{"formula": "ZrHfO4", "sg": "Pc, #7", "case": "pair made of a vacancy on the oxygen sublattice and tungsten at the hafnium position (V_O–W_Hf), polar orthorhombic phase, Hf and Zr in alternate (001) planes, charge +3, spin 1/2, on the O site with 2 Hf and 2 Zr at a mean 2.19 Å, about C1 symmetry", "xc": "r²SCAN on HSE06 geometries", "net spin on all the Hf atoms [electrons]": 0.01, "net spin on all the O atoms [electrons]": 0.23, "net spin on all the W atoms [electrons]": 0.70, "net spin on all the Zr atoms [electrons]": 0.05}
{"formula": "monoclinic HfO2", "sg": "P21/c, #14", "case": "pair made of silicon at the hafnium position and niobium at the hafnium position (Si_Hf–Nb_Hf), charge -2, spin 1/2, about C1 symmetry", "xc": "HSE06", "remark": "may be spin-contaminated", "net spin on all the Hf atoms [electrons]": 0.03, "net spin on all the Nb atoms [electrons]": 1.51, "net spin on all the O atoms [electrons]": 0.07, "net spin on all the Si atoms [electrons]": -0.60}
{"formula": "zircon-type HfSiO4", "case": "pair made of a vacancy on the silicon sublattice and titanium at the hafnium position (V_Si–Ti_Hf), charge -1, spin 1/2, about C2v symmetry", "xc": "DD-PBE0 on HSE06 geometries", "net spin on all the Hf atoms [electrons]": -0.02, "net spin on all the O atoms [electrons]": 1.02, "net spin on all the Si atoms [electrons]": 0.00, "net spin on all the Ti atoms [electrons]": 0.00}
{"formula": "monoclinic ZrO2", "sg": "P21/c", "case": "Hf on Zr's site next to Mg on Zr's site, charge -1, spin 1/2, about C1 symmetry", "xc": "r²SCAN on HSE06 geometries", "remark": "this charge is never the stable one", "net spin on all the Hf atoms [electrons]": -0.01, "net spin on all the Mg atoms [electrons]": 0.00, "net spin on all the O atoms [electrons]": 1.04, "net spin on all the Zr atoms [electrons]": -0.02}